Calculations on an In atom (with a share of the trapped electrons; neighbours O at 2.10, 2.18 and 2.29 Å; nearest metal Ga at 2.64 Å; 1.36 Å from the defect) at an O vacancy (charge 0; the missing O was bonded to 1 In, 1 Ga and 1 Zn; nearest metals In at 1.4 Å, Ga at 1.6 Å, Zn at 2.3 Å, Zn at 2.8 Å and Zn at 3.0 Å) in amorphous InGaZnO4 (a-InGaZnO4) with HSE06 ΔSCF on r²SCAN geometries (remark: not checked against measurements; a learned potential made the glass) yield a core-level In 3d binding-energy shift (relative to its element's mean in the defect-free film) of 0.12 eV.